DFT results

hybrid DFT (HSE06) run on Mg₄ZnGa (I422, no. 97) finished: atomic volume = 20.3 Å³/atom
DFT (r2SCAN) run on Cu₂HgSiSe₄ (I-42m, no. 121), (001) plane strained biaxially by -1.5% finished: theoretical electronic band gap = 0.34 eV
DFT (LDA) run on TiSnS4 (P-3m1), +2.25% biaxial strain in the (0001) plane, other dimensions held finished: theoretical electronic band gap = 0.35 eV
PET-OMAD-S+D3(BJ) (machine-learned potential) run on SrCaAg4S4 (C2/m) (remark: without LO-TO splitting) finished: maximum zone-center phonon frequency (no LO-TO splitting) = 290 1/cm
DFT (PBEsol) run on ZrTi₂TaGe₂ (P4mm, no. 99) finished: theoretical electronic band gap = 0.00 eV
hybrid DFT (HSE06) run on Ra2SrCaBr8 (C2/m) finished: ΔE_f = -2.35 eV/atom
PET-OMat-S (machine-learned potential) run on CsCuCdTe2 (Cmme) finished: atomic volume = 37.2 Å³/atom
PET-OMat-S (machine-learned potential) run on Na₂ThAs₂ (P-3m1, no. 164), (11-20) plane strained biaxially by -1.2% (remark: without LO-TO splitting) finished: maximum zone-center phonon frequency (no LO-TO splitting) = 198 1/cm
PET-MAD-S 1.6 (machine-learned potential) run on MgInCu (P4/nmm, no. 129) (remark: doubtful: the cell is unstable against strain in DFT) finished: elastic modulus C11 = 84.54 GPa, elastic modulus C12 = 47.87 GPa, elastic modulus C13 = 42.01 GPa, elastic modulus C33 = 80.56 GPa, elastic modulus C44 = -33.94 GPa
DFT (PBEsol) run on GeVCSn (Cc), at 5 GPa (remark: without LO-TO splitting) finished: maximum zone-center phonon frequency (no LO-TO splitting) = 613 1/cm
HSE06+BSE run on Ca₃Ga₃Ge₂SbO₁₄ (P321, no. 150) finished: index of refraction at 589 nm (excitons included) = 1.901
mBEEF run on YCuTl₅ (P4/mmm, no. 123) finished: D(E) averaged from about 0.2 eV below to about 0.2 eV above E_F = 0.473 states/eV per atom
DFT (PBEsol) run on NaAg₂ScCl₆ (R-3, no. 148), under uniaxial strain of +2% in the [1-100] direction finished: atomic volume = 23.4 Å³/atom
PET-MAD-S 1.6 (machine-learned potential) run on Hg₅S₂Se₃ (Imm2, no. 44) finished: bulk modulus = 49 GPa
HISS run on Se (P2₁, no. 4) finished: theoretical electronic band gap = 1.31 eV [measured: Se (hexagonal, P3121): band gap = 1.77 eV]
DFT (r2SCAN) run on Ca2Pd3Ge (R-3m) finished: ρλ product along [001] = 13.73 10⁻¹⁶ Ω m²
rev-vdW-DF2 run on Ga₃NPAs (P3m1, no. 156), pressurized to 10 GPa finished: theoretical electronic band gap = 0.00 eV
LDA (VWN) run on YCuIn (P6₃/mmc, no. 194) finished: D(E) averaged from about 0.2 eV below to about 0.2 eV above E_F = 0.642 states/eV per atom
hybrid DFT (HSE06) run on NbSn₃S₈ (P-3m1, no. 164) finished: D(E) averaged from about 0.4 eV below to about 0.4 eV above E_F = 0.257 states/eV per atom
PET-OMat-S (machine-learned potential) run on Ga₃Al (Pm-3m, no. 221) finished: atomic volume = 18.2 Å³/atom
mBEEF run on LaRhGe₃ (I4mm, no. 107) finished: D(E) averaged from about 0.2 eV below to about 0.2 eV above E_F = 0.305 states/eV per atom
SevenNet-l3i5 (machine-learned potential) run on Hf3NbCN3 (Pm-3m) finished: atomic volume = 11.7 Å³/atom
optPBE-vdW run on Fr2K2OCl2 (I4/mmm) (remark: doubtful) finished: harmonic mean of the directional hole effective masses = 1.757 m0
vdW-DF run on LaAg₅ (F-43m, no. 216) finished: D(E) averaged from about 0.2 eV below to about 0.2 eV above E_F = 0.623 states/eV per atom